DFT results

scalar-relativistic r²SCAN run on single gas-phase pair of neutral Se and Y atoms, lowest electronic state found, spin-unrestricted finished: ⟨S²⟩(R = 2.2 Å) = 0.75
ωB97M-V/SMD//B3LYP-D4 run on reaction of the OH⁻ anion with Ga(OH)2(H2O)–PH2 (model compound for GaP) that cleaves the Ga–P linkage in water, 3 further explicit waters, etchant at 1 mol/L, hydrolysis (remark: this method missed its lab check; the metal has fewer neighbors than in many solids, so may react far more easily than its film; the metal may hold too few waters; ωB97M-V's barriers on metals are below measured ones) finished: gas-phase electronic term ΔE‡_gas of the Gibbs energy of activation at 25 °C = 94.8 kJ/mol, solvation part of ΔG_act (continuum model, T = 25 °C) = 1.7 kJ/mol, zero-point energy contribution to the Gibbs free energy of activation at 25 °C = -6.4 kJ/mol, thermal enthalpy correction to ΔG‡ (excluding ZPE) at 25 °C = -0.3 kJ/mol, −TΔS contribution to ΔG‡ at 25 °C = -0.7 kJ/mol
harmonic transition-state theory on r²SCAN+rVV10//rev-vdW-DF2 run on reaction Ti(CH3CH(CH3)O)4(NH)* → Ti(CH3CH(CH3)O)3(NH)* + CH3CH(CH3)O* on N/Ti-terminated TiN(100) (remark: the same calculation in rev-vdW-DF2 missed its lab check on barriers) finished: log₁₀ of the forward rate constant kf (s⁻¹) at 200 °C = 1.4, log₁₀ of the forward rate constant kf (s⁻¹) at 300 °C = 3.4, log₁₀ of the forward rate constant kf (s⁻¹) at 400 °C = 4.8, log10 of the reverse rate constant in s⁻¹ at 300 °C, per site at unit coverages = 2.9
RPBE//r²SCAN+rVV10 run on initially bare Ge(100), with buckled dimers (p(2×2)), after adsorbing 12.5 O per nm², reaction 1/2 O2(g) → O(surface), 1.28 nm² cell (remark: r2SCAN+rVV10 missed its lab check on metals; a rebuilt layer, which a real surface needn't reach) finished: mean reaction energy between zero coverage and this coverage = -2.32 eV, avg. reaction energy, initial coverage 9.4 nm⁻², final coverage as stated = -2.16 eV